a free-standing (001) film of 6 cation layers cut from polar orthorhombic (Pca21) HfO2 (polar axis c, at +1.5% biaxial strain, with 1 × (OH⁻ added on the positive face and H⁺ added on the negative face) per 27 Å² cell) was studied in LDA on r2SCAN+rVV10 geometries (remark: not checked against measurements), where its specific surface energy (mean of both faces, relative to the equally strained crystal and free H2O at 0 K) equals 1.34 J m⁻², its energy relative to the bulk monoclinic (P21/c) phase without strain and free H2O at 0 K equals 468.6 meV per cation and its ΔE_bulk of the parent crystal at the same strain vs. the strain-free m-phase (P21/c) equals 92.3 meV per cation. Within LDA on r2SCAN+rVV10 geometries, a freestanding (010)-oriented antipolar Pbca Hf₀.₅Zr₀.₅O₂ thin film with a thickness of 6 cation layers (Miller indices referred to a 10.0 × 5.2 × 5.1 Å cell, alternating Hf and Zr planes, under +3% biaxial strain, clean surfaces) (remark: not checked against measurements; it may have no barrier to the lower form; only metastable) is found to have a specific surface energy (mean of both faces, relative to the equally strained crystal) of 1.62 J m⁻², an energy above the unstrained bulk P21/c phase of 597.6 meV per cation and a vacuum-level difference ΔE_vac between the two sides (absolute value) of 0.39 eV. a free-standing (111) slab of polar orthorhombic (Pca21) ZrO₂ with 5 cation layers (polar axis c, in-plane lattice relaxed, with areas as cut, with 1 × (OH⁻ added on the positive face and H⁺ added on the negative face) per 46 Å² cell) was studied in r2SCAN+rVV10 (remark: not checked against measurements), where its specific surface energy (mean of both faces, relative to the crystal and free H2O at 0 K) equals 1.10 J m⁻², its E_rel w.r.t. monoclinic P21/c bulk and H₂O(g) at 0 K equals 348.1 meV per cation, its parent bulk phase energy with the monoclinic (P21/c) bulk set to zero equals 34.8 meV per cation and its reaction energy relative to the bare film per pair of charges added to the surfaces, with uptake of H₂O (negative if favorable) equals -2.630 eV.